Simulation summary

According to hybrid DFT (HSE06), diffusion of the B_C-V_C complex in C (Fd-3m, #227) (path: the lowest for long-range travel, charge -1) has a diffusion barrier of 4.48 eV.